Simulation summary

Within r²SCAN, an interstitial hydrogen atom next to an interstitial nitrogen atom in monoclinic HfO<sub>2</sub> (P2<sub>1</sub>/c, No. 14) (charge state 0, C1 symmetry) is found to have a H···A distance (A = nearest acceptor faced by the defect H, here O) of 1.829 Å, a N–H bond length at the defect of 1.016 Å and a net integrated spin magnetization of 0 μ_B.
Interstitial H in bixbyite In2O3 (Ia-3) (charge +1, C1 symmetry, atom: the defect's H, with 1 O as neighbours) was studied in r²SCAN, where its H···A distance (A = nearest acceptor faced by O–H, here O) equals 1.78 Å, its O···O distance to the nearest acceptor that the O–H bond points toward equals 2.61 Å and its O-H···O angle to the nearest acceptor that the O-H bond points toward equals 139 deg.
An interstitial hydrogen atom next to an interstitial hydrogen atom in anatase TiO<sub>2</sub> (I4<sub>1</sub>/amd, No. 141) (charge +2, C2h symmetry, atom: one of the defect's two H, with 1 O as neighbours) was studied in r²SCAN, where its H···A distance (A = nearest acceptor faced by O–H, here O) equals 2.14 Å, its O···O distance to the nearest acceptor that the O–H bond points toward equals 2.61 Å and its O-H···O angle to the nearest acceptor that the O-H bond points toward equals 108 deg.
A nitrogen substitutional on oxygen next to an interstitial hydrogen atom in InGaZnO<sub>4</sub> (P2/m, No. 10) (ordered rows of Ga and Zn, defect charge 0, Cs point symmetry) was studied in r²SCAN, where its H···A distance (A = nearest acceptor faced by the defect H, here O) equals 2.049 Å, its N–H bond length at the defect equals 1.013 Å and its net integrated spin magnetization equals 0 μ_B.
N on O's site next to interstitial H in wurtzite ZnO (P63mc) (charge 0, Cs symmetry) was studied in r²SCAN, where its H···A distance (A = nearest acceptor faced by the defect H, here O) equals 2.32 Å, its N–H bond length at the defect equals 1.028 Å and its net integrated spin magnetization equals 0 μ_B.
A vacancy of Sn next to interstitial H in rutile SnO2 (P42/mnm) (charge -3, C1 but nearly Cs symmetry, atom: the defect's H, with 1 O as neighbours) was studied in r²SCAN (remark: further local modes may be missing), where its H···A distance (A = nearest acceptor faced by O–H, here O) equals 2.36 Å, its O···O distance to the nearest acceptor that the O–H bond points toward equals 2.94 Å and its O-H···O angle to the nearest acceptor that the O-H bond points toward equals 117 deg.
Within r²SCAN, C on Si's site next to interstitial H in alpha-quartz SiO2 (P3221) (charge +1, C1 symmetry, atom: the defect's H, with 1 O as neighbours) is found to have a H···A distance (A = nearest acceptor faced by O–H, here O) of 2.18 Å, an O···O distance to the nearest acceptor that the O–H bond points toward of 3.15 Å and an O-H···O angle to the nearest acceptor that the O-H bond points toward of 174 deg.
An interstitial hydrogen atom next to interstitial oxygen in ordered Hf<sub>0.5</sub>Zr<sub>0.5</sub>O<sub>2</sub> (Pc, No. 7) (polar orthorhombic phase, alternating Hf and Zr (001) planes, -1 charge state, 3-fold coordinated O site, C1 symmetry) was studied in PBEsol at r²SCAN's lattice (remark: further local modes may be missing), where its H···A distance (A = nearest acceptor faced by the defect H, here O) equals 1.542 Å and its O–H bond length at the defect equals 1.012 Å.
Within r²SCAN, S on O's site next to interstitial H in β-Ga2O3 (C2/m) (charge +1, at a 3-fold site of O, C1 symmetry, atom: the defect's H, with 1 O as neighbours) (remark: the structure may be metastable in r2SCAN) is found to have a H···A distance (A = nearest acceptor faced by O–H, here O) of 2.44 Å, an O···O distance to the nearest acceptor that the O–H bond points toward of 3.12 Å and an O-H···O angle to the nearest acceptor that the O-H bond points toward of 126 deg.
Within PBEsol at r²SCAN's lattice, an interstitial hydrogen atom next to interstitial oxygen in monoclinic ZrO<sub>2</sub> (charge state -1, C1 symmetry) is found to have a H···A distance (A = nearest acceptor faced by the defect H, here O) of 1.929 Å and an O–H bond length at the defect of 0.982 Å.